{"formula": "LaNi4Zn", "sg": "Cmmm", "xc": "MACE-MPA-0 (machine-learned potential)", "volume [Å³/atom]": 14.9}
{"formula": "Ta2NbV3C3", "sg": "P3m1", "xc": "r2SCAN", "volume [Å³/atom]": 12.4}
{"formula": "BaLaTe2", "sg": "R-3m", "case": "biaxial ε_∥ = +2%, (0001) plane", "xc": "r2SCAN+D3(BJ)", "volume [Å³/atom]": 38.3}
{"formula": "KLiZnTe2", "sg": "P3m1", "xc": "PBEsol", "volume [Å³/atom]": 28.6}
{"formula": "AsHSr", "sg": "P21/m", "xc": "PBEsol+SOC", "volume [Å³/atom]": 21.4}
{"formula": "ordered Al0.5In0.5O", "sg": "I4mm", "case": "-1% axial strain in the [110] direction", "xc": "PBEsol", "volume [Å³/atom]": 14.9}
{"formula": "ordered Mg2.5Cd0.5Zn2Sn", "sg": "I4/mmm", "xc": "PET-OMat-S (machine-learned potential)", "volume [Å³/atom]": 20.2}
{"formula": "MoNbP3V", "sg": "R3", "xc": "r2SCAN", "volume [Å³/atom]": 14.6}
{"formula": "In2Al4P3Sb3", "sg": "P3m1", "case": "-2% biaxial strain in the (11-20) plane", "xc": "PBEsol", "volume [Å³/atom]": 25.6}
{"formula": "ordered In0.75Al0.25As", "sg": "P3m1", "xc": "HSE06", "volume [Å³/atom]": 27.0}
{"formula": "Al4CrCu4W3", "sg": "I4mm", "xc": "r2SCAN", "volume [Å³/atom]": 13.7}
{"formula": "AgSbSn", "sg": "Amm2", "xc": "r2SCAN+SOC", "volume [Å³/atom]": 24.4}